Crystal & Space group & System & Theory & Result \\
\hline
Sn2NCl & #115 & - & DFT-LDA & average DOS within approximately ±0.2 eV of the Fermi level 0.305 states/eV per atom; ⟨vF⟩ 4.147 10⁵ m/s \\
Ni2H & R-3m & +1% uniaxial strain along [0001] & LAK & average DOS within approximately ±0.2 eV of the Fermi level 1.175 states/eV per atom; ⟨vF⟩ 2.371 10⁵ m/s; spin polarization around the Fermi energy -76.26 %; maximum site-projected spin moment 0.589 Bohr magnetons \\
V3ZrSi8 & #8 & - & SevenNet-l3i5 (machine-learned potential) & volume per atom 14 Å^3/atom \\
NbTa3C4 & #221 & - & rev-vdW-DF2 & calculated Eg 0.0 eV \\